First-principles data

crystal	space group	case	functional	remark	formation energy E_f [eV]
RbPbAs	P63mc, no. 186	neutral Pb vacancy (V_Pb), 24-atom cell, from the pure elements	hybrid DFT (HSE06)	doubtful: it includes the strain energy of another functional's geometry	2.45
Ta5VC3	P3m1, no. 156	neutral Ta vacancy (Vac_Ta) (site 1 of 5), 36-atom cell, from the pure elements	hybrid DFT (HSE06)	doubtful: it includes the strain energy of another functional's geometry	5.84
Ba3Ti2SnO9	P-3m1, no. 164	neutral O vacancy (V_O) (next to 1 Sn and 1 Ti), 30-atom cell, from the pure elements	hybrid DFT (HSE06)	doubtful: it includes the strain energy of another functional's geometry	3.88
Ba3Ti2MnO9	P-3m1, no. 164	neutral antisite Ti on the Ba sublattice (Ti_Ba) (site 1 of 2), 45-atom cell, from the pure elements	vdW-DF-C09	doubtful: it includes the strain energy of another functional's geometry	5.02
HfSeTe	Cm	neutral Hf-on-Te antisite (site 3 of 3), 27-atom cell, from the pure elements	r²SCAN+D3(BJ)	-	3.53
K2PbSeTe	P21/m, no. 11	neutral antisite Te on the Se sublattice (Te_Se), 40-atom cell, from the pure elements	DFT (LDA)	doubtful: it includes the strain energy of another functional's geometry	0.33
Mg14YSn	P-6m2, no. 187	neutral Mg vacancy (V_Mg) (next to 12 Mg), 32-atom cell, from the pure elements	MACE-MPA-0 (machine-learned potential)	-	0.84
CdZnSSe	R3m, no. 160	neutral S vacancy (V_S) (site 3 of 4), 48-atom cell, from the pure elements	DFT (r2SCAN)	-	2.77
NiCu5Al2	P4/mmm, no. 123	neutral antisite Ni on the Cu sublattice (Ni_Cu) (next to 4 Al and 8 Cu), 32-atom cell, from the pure elements	PET-OMat-S (machine-learned potential)	-	-0.30
Rh2NiAl3	P4/mmm, no. 123	neutral Ni vacancy (V_Ni), 24-atom cell, from the pure elements	DFT (LDA)	doubtful: it includes the strain energy of another functional's geometry	1.30
Sc4InAl2N7	Cm, no. 8	neutral N vacancy (V_N) (site 5 of 7), 42-atom cell, from the pure elements	DFT (r2SCAN)	-	3.74
RuCoNi2Al4	P4/mmm, no. 123	neutral antisite Al on the Co sublattice (Al_Co), 32-atom cell, from the pure elements	DFT (r2SCAN)	-	1.79